Crystal; Space group; Case; Method; Effective polar-optical-phonon (POP) energy [meV]; P-wave modulus M as provided to AMSET [GPa]
Al11Cu6Ag6TlS24; C2; temperature: 300, carriers: electrons, doping: 19; r2SCAN meta-GGA; 40; 113